DFT (r2SCAN) run on AlFe4In5Mn2 [I4/mmm, No. 139] (remark: doubtful: the cell and its end members may not have kept one structure) finished: enthalpy of mixing ΔH_mix from the P4/mmm end members MnFe2Al3 and MnFe2In3 = 40.65 meV/atom